formula  symmetry  experimental value  method  result
ordered Hf0.5Ti0.5Ga  P4/mmm, tetragonal  -  DFT-PBE  crystallographic density D_x 8.85 g/cc; formation energy with respect to competing phases 84 meV atom⁻¹; cohesive energy 4.64 eV/atom; D(E_F) 0.70 per eV per atom
CaZnSn  P63mc, hexagonal  -  DFT-r2SCAN  crystallographic density D_x 5.26 g/cc; formation energy with respect to competing phases -55 meV atom⁻¹; cohesive energy 2.86 eV/atom; D(E_F) 0.09 per eV per atom
Y2NiGa3  P3m1, trigonal  -  DFT-r2SCAN  crystallographic density D_x 6.28 g/cc; formation energy with respect to competing phases 44 meV atom⁻¹; cohesive energy 4.26 eV/atom; D(E_F) 0.38 per eV per atom
NaGeNSe  Pca21  -  r2SCAN+rVV10  crystallographic density D_x 4.38 g/cc; formation energy with respect to competing phases 33 meV atom⁻¹; cohesive energy 3.83 eV/atom
BaIn4  I4/mmm  -  DFT-r2SCAN  crystallographic density D_x 6.54 g/cc; formation energy with respect to competing phases -54 meV atom⁻¹; cohesive energy 2.84 eV/atom; D(E_F) 0.19 per eV per atom
Li15Cu8Sb6  R-3m, rhombohedral  -  DFT-r2SCAN  crystallographic density D_x 5.06 g/cc; cohesive energy 2.81 eV/atom; D(E_F) 0.11 per eV per atom
Ba2ThPoO6  R-3, rhombohedral  -  DFT-r2SCAN  crystallographic density D_x 7.63 g/cc; formation energy with respect to competing phases 14 meV atom⁻¹; cohesive energy 5.71 eV/atom
PdH  P63/mmc, hexagonal  -  DFT-r2SCAN  crystallographic density D_x 10.30 g/cc; formation energy with respect to competing phases 72 meV atom⁻¹; D(E_F) 0.25 per eV per atom
Li2SrMnF6  R3, rhombohedral  -  r2SCAN+U  crystallographic density D_x 3.93 g/cc; formation energy with respect to competing phases 57 meV atom⁻¹
KIrB  P4/nmm, tetragonal  -  DFT-PBEsol  crystallographic density D_x 5.22 g/cc; D(E_F) 0.32 per eV per atom
KCdScTe3  Cmmm, orthorhombic  -  DFT-r2SCAN  crystallographic density D_x 4.70 g/cc; cohesive energy 3.24 eV/atom
AuCd3  P63cm, hexagonal  density 10.88 g/cm³ (Cu3P type, X-ray density, X-ray diffraction)  DFT-r2SCAN  crystallographic density D_x 10.64 g/cc; formation energy with respect to competing phases -16 meV atom⁻¹; cohesive energy 1.83 eV/atom; D(E_F) 0.20 per eV per atom
NdCdOBr3  P-3m1, trigonal  -  DFT-r2SCAN  crystallographic density D_x 5.20 g/cc; formation energy with respect to competing phases 27 meV atom⁻¹
NH4SnCl3  Pnma  -  r2SCAN+rVV10  crystallographic density D_x 2.81 g/cc; formation energy with respect to competing phases 6 meV atom⁻¹; cohesive energy 3.26 eV/atom
KGeAs  R3m, rhombohedral  -  DFT-r2SCAN  crystallographic density D_x 3.78 g/cc; formation energy with respect to competing phases 35 meV atom⁻¹; cohesive energy 2.93 eV/atom
Li4IrPt3  P-6m2  -  DFT-r2SCAN  crystallographic density D_x 12.39 g/cc; formation energy with respect to competing phases 10 meV atom⁻¹; cohesive energy 4.35 eV/atom; D(E_F) 0.39 per eV per atom
CsTlPo4  P4/mmm, tetragonal  -  r2SCAN+rVV10  crystallographic density D_x 7.49 g/cc; formation energy with respect to competing phases 49 meV atom⁻¹; cohesive energy 2.53 eV/atom; D(E_F) 0.34 per eV per atom
NaSnP  P3m1, trigonal  -  r2SCAN+rVV10  crystallographic density D_x 3.77 g/cc; formation energy with respect to competing phases 8 meV atom⁻¹; cohesive energy 3.10 eV/atom
LiInGeS4  Imma, orthorhombic  -  r2SCAN+rVV10  crystallographic density D_x 3.89 g/cc; formation energy with respect to competing phases 88 meV atom⁻¹; cohesive energy 3.67 eV/atom
CaHF  F-43m, cubic  -  r2SCAN+rVV10  crystallographic density D_x 2.53 g/cc; formation energy with respect to competing phases 28 meV atom⁻¹; cohesive energy 4.28 eV/atom
LiYS2  P3m1, trigonal  -  DFT-r2SCAN  crystallographic density D_x 2.97 g/cc; formation energy with respect to competing phases 20 meV atom⁻¹; cohesive energy 5.00 eV/atom
Ba3In2N4  C2/c, monoclinic  -  DFT-r2SCAN  crystallographic density D_x 6.39 g/cc; formation energy with respect to competing phases 217 meV atom⁻¹; cohesive energy 3.79 eV/atom
ThMgSn  I4/mmm, tetragonal  -  DFT-r2SCAN  crystallographic density D_x 7.63 g/cc; formation energy with respect to competing phases -77 meV atom⁻¹; cohesive energy 4.17 eV/atom; D(E_F) 0.37 per eV per atom
CaNi2GeP  I4mm, tetragonal  -  DFT-r2SCAN  crystallographic density D_x 5.69 g/cc; formation energy with respect to competing phases -8 meV atom⁻¹; cohesive energy 4.48 eV/atom; D(E_F) 0.59 per eV per atom